Bi2O2S (I4/mmm)
functional: DFT-PBE
formation enthalpy: -0.95 eV per atom